First-principles data

bilayer HfSe₂ stacked AbC AcB with one layer rotated in plane by 180°, stacking read from the bottom up, capitals denote anions, doped in a symmetric double-gate geometry, carrier temperature 300 K, ions clamped, steps taken as upper minus lower vacuum after extrapolating each to halfway between the outermost atomic planes / r2SCAN+rVV10 (remark: this method missed its lab check) / potential step at an electron density of 3×10¹³ cm⁻² 12.5 mV
a parallel bilayer of H-MoTe2 in AbA BcB stacking, sites lettered from the bottom, anions in capitals, doped by two symmetric gates, carriers at 300 K, atoms held fixed, steps are vacuum above minus below, each extrapolated to the plane midway between the outermost atoms / r2SCAN+rVV10 (remark: this method missed its lab check) / potential step at an electron density of 3×10¹³ cm⁻² -18.6 mV
3R-like WSi₂N₄ homobilayer with the stacking sequence AbBcBbA BcCaCcB, stacking read from the bottom up, capitals denote anions, doped in a symmetric double-gate geometry, carrier temperature 300 K, ions clamped, steps taken as upper minus lower vacuum after extrapolating each to halfway between the outermost atomic planes / r2SCAN+rVV10 (remark: this method missed its lab check) / potential step at an electron density of 3×10¹³ cm⁻² 17.9 mV
a 3-layer stack of MoS2 in AbA BcB CaC stacking, sites lettered from the bottom, anions in capitals, doped by two symmetric gates, carriers at 300 K, atoms held fixed, steps are vacuum above minus below, each extrapolated to the plane midway between the outermost atoms / rev-vdW-DF2 with spin-orbit coupling (remark: the same calculation in r2SCAN+rVV10 missed its lab check) / potential step at an electron density of 3×10¹³ cm⁻² -35.4 mV
parallel-stacked WS₂-on-MoS₂ heterobilayer in the AbA CaC configuration, sites lettered from the bottom, anions in capitals, strained to a common lattice, doped by two symmetric gates, carriers at 300 K, atoms held fixed, steps are vacuum above minus below, each extrapolated to the plane midway between the outermost atoms / DFT-LDA (remark: the same calculation in r2SCAN+rVV10 missed its lab check) / potential step at an electron density of 3×10¹³ cm⁻² 169.9 mV
antiparallel WSe₂/MoSe₂ van der Waals bilayer with stacking sequence AbA/CbC (bottom layer first), sites lettered from the bottom, anions in capitals, strained to a common lattice, doped by two symmetric gates, carriers at 300 K, atoms held fixed, steps are vacuum above minus below, each extrapolated to the plane midway between the outermost atoms / rev-vdW-DF2 (remark: the same calculation in r2SCAN+rVV10 missed its lab check) / potential step at an electron density of 3×10¹³ cm⁻² -139.0 mV
a parallel bilayer of MoSi2N4 in AbBcBbA BcCaCcB stacking, sites lettered from the bottom, anions in capitals, doped by two symmetric gates, carriers at 300 K, atoms held fixed, steps are vacuum above minus below, each extrapolated to the plane midway between the outermost atoms / r2SCAN+rVV10 (remark: this method missed its lab check) / potential step at an electron density of 3×10¹³ cm⁻² 17.0 mV
4-layer WS₂ nanosheet with AbA–BcB–AbA–BcB interlayer registry, stacking read from the bottom up, capitals denote anions, doped in a symmetric double-gate geometry, carrier temperature 300 K, ions clamped, steps taken as upper minus lower vacuum after extrapolating each to halfway between the outermost atomic planes / r2SCAN+rVV10 (remark: this method missed its lab check) / potential step at an electron density of 3×10¹³ cm⁻² -17.0 mV